Calculated properties

r2SCAN run on C on O's site with added H near the interface of amorphous SiO₂ on amorphous InGaZnO₄ (model 2), 3.7 angstroms inside the InGaZnO₄ (amorphous) from interface 1 (remark: one site in one model; includes a wider rearrangement of the stack; an unsure charge correction; the passivant doesn't stay bonded at the defect; its depth differs with its charge; not checked against measurements) finished: hydrogen binding energy (positive when bound, relative to the free atom) for E_F at the top of the valence band of amorphous InGaZnO₄ = 3.83 eV, binding energy E_b referenced to an isolated H atom, positive for a bound state, for the Fermi level at the middle of the amorphous InGaZnO₄ band gap = 3.07 eV, dissociation energy for release of a free H atom, E_F = E_CBM of a-InGaZnO₄ = 2.32 eV
HSE06 run on Sn on Ga's site with added H near the interface of amorphous SiO2 on β-Ga2O3(-201), distance into β-Ga₂O₃ from interface 1: 2.6 Å (remark: one site in one model; not checked against measurements) finished: binding energy (positive if bound) relative to a free H atom (Fermi level at the VBM of β-Ga2O3) = 5.06 eV, binding energy (positive if bound) relative to a free H atom (Fermi level at mid-gap of β-Ga2O3) = 2.96 eV
r2SCAN run on P on Si's site with added H near the interface of HfO2 on Si(001), 8.5 Å into the Si from interface 1, the upper (001) face of Si against HfO2 (remark: one site in one model; not checked against measurements) finished: hydrogen binding energy (positive when bound, relative to the free atom) for a charge-conserving reaction at q = +1 = 0.84 eV
HSE06 run on Mg on Ga's site with added H near the interface of Al2O3 on GaN(0001), at a depth of 3.5 Å in GaN, measured from interface 1 between its Ga face (0001) and Al₂O₃ (remark: one site in one model; its depth differs with its charge; not checked against measurements) finished: hydrogen binding energy (positive when bound, relative to the free atom) for a charge-conserving reaction at q = 0 = 4.16 eV, energy released on binding a free H atom when E_F lies at the top of the GaN valence band = 3.58 eV, H binding energy relative to the gas-phase atom (positive when bound, E_F midway between the VBM and CBM of GaN) = 2.88 eV, binding energy relative to an isolated H atom with the Fermi level at the conduction band minimum of GaN (positive = bound) = 1.27 eV
HSE06 run on substitutional C on the Si site with added H near the SiO₂/4H-SiC{0001} interface, distance from interface 2 3.8 Å, within 4H-SiC, (0001̄) C-face in contact with SiO₂ (remark: one site in one model; its depth differs with its charge; the passivant doesn't stay bonded at the defect; not checked against measurements) finished: hydrogen binding energy (positive when bound, relative to the free atom) for a charge-conserving reaction at q = +1 = 3.61 eV
HSE06 run on N on Si's site with added H near the interface of pseudomorphic Si0.75Ge0.25 on Si(001), 0.3 Å into the Si0.75Ge0.25 from interface 1 (remark: one site in one model; not checked against measurements) finished: hydrogen binding energy (positive when bound, relative to the free atom) for a charge-conserving reaction at q = +1 = 2.30 eV, hydrogen binding energy (positive when bound, relative to the free atom) for a charge-conserving reaction at q = -1 = 1.98 eV
r2SCAN run on O vacancy with added H near the interface of orthorhombic Hf₀.₅Zr₀.₅O₂(100) on amorphous Al₂O₃, 0.0 angstroms inside the Al₂O₃ (amorphous) from interface 1 (remark: one site in one model; a lower structure may be missing; the passivant doesn't stay bonded at the defect; its depth differs with its charge; not checked against measurements) finished: hydrogen binding energy (positive when bound, relative to the free atom) for a charge-conserving reaction at q = +2 = 1.22 eV, binding energy (positive if bound) relative to a free H atom (Fermi level at the VBM of orthorhombic Hf0.5Zr0.5O2) = 5.09 eV, binding energy (positive if bound) relative to a free H atom (Fermi level at mid-gap of orthorhombic Hf0.5Zr0.5O2) = 2.87 eV
HSE06 run on O vacancy with added H near the amorphous ZrO₂/amorphous Al₂O₃ interface, 1.8 angstroms inside the ZrO₂ (amorphous) from interface 1 (remark: one site in one model; not checked against measurements) finished: hydrogen binding energy (positive when bound, relative to the free atom) for a charge-conserving reaction at q = +1 = 3.31 eV, dissociation energy for release of a free H atom, E_F = E_CBM of a-ZrO₂ = 2.79 eV
HISS run on N dangling bond plus added H (two Si back-bonds) near the Si₃N₄/GaN polar-face interfaces, interface 1, GaN (0001) (Ga face)/amorphous Si₃N₄, d = 5.4 Å into the Si₃N₄ (remark: one site in one model; a lower structure may be missing; a form with H as a separate proton is probably lower; not checked against measurements) finished: hydrogen binding energy (positive when bound, relative to the free atom) for a charge-conserving reaction at q = 0 = 4.90 eV, energy released on binding a free H atom when E_F lies at the top of the GaN valence band = 2.99 eV
HISS run on Si vacancy with added H near the interface of HfO2/SiO2 on Si0.75Ge0.25(001) strained to Si, 3.1 Å inside Si₀.₇₅Ge₀.₂₅ from interface 1, the top Si₀.₇₅Ge₀.₂₅ (001) surface capped by SiO₂ (remark: one site in one model; not checked against measurements) finished: hydrogen binding energy (positive when bound, relative to the free atom) for a charge-conserving reaction at q = +1 = 3.45 eV, hydrogen binding energy (positive when bound, relative to the free atom) for a charge-conserving reaction at q = 0 = 3.57 eV, energy released on binding a free H atom when E_F lies at the top of the Si₀.₇₅Ge₀.₂₅ valence band = 3.46 eV
HSE06 run on oxygen-vacancy–hydrogen complex near the interface of SiO₂-capped polar GaN, interface 2, GaN (0001̄) (N face)/amorphous SiO₂, d = 1.4 Å into the SiO₂ (remark: one site in one model; includes a wider rearrangement of the stack; the passivant doesn't stay bonded at the defect; a nearby site is lower; a lower state of another sort isn't counted; not checked against measurements) finished: hydrogen binding energy (positive when bound, relative to the free atom) for a charge-conserving reaction at q = +2 = 1.06 eV, energy released on binding a free H atom when E_F lies at the top of the GaN valence band = 3.71 eV, H binding energy relative to the gas-phase atom (positive when bound, E_F midway between the VBM and CBM of GaN) = 2.11 eV
HISS run on O-site C with added H close to the a-HfO₂/a-InGaZn₄O₇ interface, 3.7 angstroms inside the InGaZn₄O₇ (amorphous) from interface 1 (remark: one site in one model; a nearby site is lower; a lower state of another sort isn't counted; includes a wider rearrangement of the stack; the passivant doesn't stay bonded at the defect; an unsure charge correction; not checked against measurements) finished: hydrogen binding energy (positive when bound, relative to the free atom) for E_F at the top of the valence band of amorphous InGaZn₄O₇ = 5.56 eV